Calculated properties

SrCaNF (R3m), (11-20) surface, 10.8 Å film | sX-LDA | calculated minimum vertical band gap: 1.218 eV
CrNb₃ (Fm-3m, no. 225) | HSE06 | DOS within ~0.4 eV of EF: 0.949 states/eV per atom
Zn₃HgSe₃Te (P3m1, no. 156), sulfur substitutional on tellurium, 1 out of 4 | HSE06 | ΔE_sub: -0.59 eV
Rh₄Ir₅ (Immm, no. 71) | r²SCAN | DOS within ~0.2 eV of EF: 1.019 states/eV per atom
ScSiSe3 (R-3), sheet, 2 layers | rVV10 | CBM effective mass: 0.65 m_e
Cu₂SrBa₃As₂O₂ (Pm, no. 6) | HSE06 | ρ: 5.626 g cm⁻³ | mean nearest-neighbour distance: 2.362 Å | unit-cell edge length a: 6.935 Å | unit cell dimension b: 4.177 Å | c-axis length: 8.663 Å | angle between the a and c axes of the conventional cell: 108.0 °
ZnCs₂Po₂ (C2/c, no. 15), barium substitutional on cesium, 1 out of 12 | LDA (remark: doubtful) | total spin moment per cell: 0.015 μ_B | highest spin moment of any atom: 0.003 μ_B
AlGaSc₂N₄ (Pm, no. 6), neutral nitrogen monovacancy (next to 1 Al, 2 Ga and 1 Sc), pure-element reservoirs, 32-atom supercell | SevenNet-l3i5 (machine-learned potential) | formation enthalpy: 3.49 eV